Calculated properties

According to r²SCANh, Ag₂CdSiS₄ (I4̄2m) has an energy of formation of -0.60 eV/atom.
According to r²SCAN+rVV10, BaY₂S₄ (Pnma) has an energy of formation of -2.51 eV/atom.
At the rev-vdW-DF2 level, ScCl₃ (R3̄) shows an energy of formation of -2.32 eV/atom. In experiments on ScCl3 (R-3), the formation enthalpy is -2.397 eV/atom (298 K).
At the DFT (PBEsol) level, La₃Ga₅O₁₂ (Ia3̄d) shows an energy of formation of -2.56 eV/atom.
According to r²SCAN+rVV10, Mg₃Pd₃Zn₂ (Immm) has an energy of formation of -0.55 eV/atom.
At the r2SCAN meta-GGA level, Sr₃Ru₄O₁₂ (I4/mmm) shows an energy of formation of -1.81 eV/atom.
According to r²SCAN+rVV10, K₂Zn₅As₄ (Cmcm) has an energy of formation of -0.44 eV/atom.
According to r²SCAN+U, Nd8NiGa7O24 (P-1) has an energy of formation of -2.94 eV/atom.
According to r2SCAN meta-GGA, Fe₂CoGa₄ (C2/m) has an energy of formation of -0.03 eV/atom.
According to r2SCAN meta-GGA, NbCd₈Zn₇Si₁₆P₃₂ (I4̄) has an energy of formation of -0.30 eV/atom.
According to r²SCAN+rVV10, CuIn₂Se₄ (I4̄) has an energy of formation of -0.50 eV/atom.
According to r2SCAN meta-GGA, U₂Ni₂₁B₆ (Fm3̄m) has an energy of formation of -0.30 eV/atom.
At the HSEsol level, Ag4CdZn7In4Te16 (I-4) shows an energy of formation of -0.47 eV/atom.
According to r2SCAN meta-GGA, Li₂C₂ (Immm) has an energy of formation of -0.08 eV/atom. As measured, Li2C2 (Immm) has a formation enthalpy of -14.2 kcal/mol (orthorhombic).
According to r2SCAN meta-GGA, Tb₄Pd₄Tl₂H (Amm2) (NSP calculation) has an energy of formation of -0.81 eV/atom.
According to r2SCAN meta-GGA, NiCoTe₂ (P3̄m1) has an energy of formation of -0.07 eV/atom.
At the r²SCAN+U level, Sr₁₆Mn₇ZrMo₈O₄₈ (P1̄) shows an energy of formation of -2.71 eV/atom.
According to r2SCAN meta-GGA, InGa₂AlO₆ (C2/c) has an energy of formation of -2.29 eV/atom.
At the r2SCAN meta-GGA level, Ba2Mg2Al15 (R-3m) shows an energy of formation of -0.12 eV/atom.
At the r2SCAN meta-GGA level, Rh₂CdSn (Fm3̄m) shows an energy of formation of -0.38 eV/atom.
According to r2SCAN meta-GGA, HfTi₂Mn (F4̄3m) has an energy of formation of -0.01 eV/atom.
According to r²SCAN+rVV10, YCuTe₂ (P2/m) has an energy of formation of -1.05 eV/atom.
At the r²SCAN+rVV10 level, Ni2SbTe (P-6m2) shows an energy of formation of -0.22 eV/atom.
At the r2SCAN meta-GGA level, Hf₂Co₂Ga (Immm) shows an energy of formation of -0.39 eV/atom.